Calculated properties

formula; symmetry; method; result
Sc3MgN; C2/m; r²SCAN; "mean Sc Bader volume 17.9 Å³; mean Mg Bader volume 26.0 Å³; mean N Bader volume 15.5 Å³"
Sr3ScIn12; P4/mmm; r²SCAN; density of electronic states at εF 0.43 per eV per atom
IrPtGe; F-43m; r²SCAN; volume 16.0 Å³/atom
AgCuCl4; C2/c; r²SCAN+rVV10; "electron density-of-states effective mass 6.8 mₑ; conduction band effective density of states Nc at 300 K 4.5e+20 cm⁻³; ΔE to next CB (same spin) 0.00 eV; hole effective mass 1.8 mₑ; mdh* 6.2 mₑ; effective density of states in the valence band at 300 K 3.9e+20 cm⁻³"